Simulation summary

cubic antiperovskite MgNi3C, compare: mixture
functional: PBEsol
volume V from the PBE functional revised for solids (PBEsol): 10.73 Å³/atom
PBEsol formation enthalpy ΔH_f at 0 K: -0.165 eV per atom
largest atomic magnetic moment calculated with the PBEsol functional: 0.00 Bohr magnetons

SrYS2 (R-3m), compare: mixture
functional: PBEsol
volume V from the PBE functional revised for solids (PBEsol): 22.89 Å³/atom
PBEsol formation enthalpy ΔH_f at 0 K: -2.153 eV per atom